compound, case, theory, remark, oxygen-17 quadrupolar coupling C_Q [MHz], quadrupole asymmetry parameter η
amorphous InGaZnO4 (cooled at 3 K/ps), "O atom (bonded to 2 Ga and 1 Zn at 1.82 to 1.93 Å), defect-free, quenched sample 2", DFT (r2SCAN), such values missed their lab check; a learned potential made the glass, 4.88, 0.24